Calculated properties

According to r2SCAN+U, BaCoSi2O6 in Cmme (remark: the magnetic order is undecided) has a largest atomic magnetic moment of 2.55 μ_B, a magnetization of 0.00 T and a min(E_non-FM) − EFM of 0.0 meV per magnetic atom.

At the r2SCAN+rVV10 level, TlNO3 in Pnma shows a volume of 14.9 Å3/atom.

According to r²SCAN, SrZrF5 in C2/c has a D_calc of 3.58 g/cm3, an energy relative to competing phases of 145 meV per atom and a cohesive energy Ec of 5.58 eV per atom.

According to r²SCAN, Sr2NiOsO6 in I4/m has a D_calc of 7.16 g/cm3, an energy relative to competing phases of -21 meV per atom, a cohesive energy Ec of 5.42 eV per atom and a Fermi-level density of states of 0.46 per eV per atom.

According to HSE06, Cs2TlGaF6 in Fm-3m has a computed smallest direct band-gap energy Eg,dir of 6.63 eV.

According to HSE06, Cs2NaGaF6 in Fm-3m has a computed smallest direct band-gap energy Eg,dir of 8.56 eV.

According to HSE06, Li3AgC4 in R32 has a computed E_gap of 3.82 eV.

According to r2SCAN+rVV10, Cs2Mn4SnTe3 in Amm2 has a D_calc of 5.20 g/cm3, an energy relative to competing phases of 88 meV per atom and a cohesive energy Ec of 3.28 eV per atom.

According to HSE06, SrPbCu2O4 in Imm2 has a computed smallest direct band-gap energy Eg,dir of 1.72 eV.

According to r²SCAN, CaPbMnO4 in Aea2 has a heat of formation of -2.14 eV per atom.

At the r2SCAN+rVV10 level, WOF2 in Ima2 shows a volume of 14.0 Å3/atom.

At the r2SCAN+U level, V2F7 in C2/c shows a heat of formation of -3.07 eV per atom.

According to r²SCAN, Li4Al6O9 in P3m1 (non-spin-polarized) has a volume of 8.7 Å3/atom.

According to HSE06, ZrNF in R-3m has a computed smallest direct band-gap energy Eg,dir of 3.41 eV.

According to r²SCAN, TiFe6Al6 in Immm has a net magnetization of 0.91 μB/atom.

At the r²SCAN level, Mn2RuPd3Pt6 in P-3m1 shows a volume of 15.0 Å3/atom.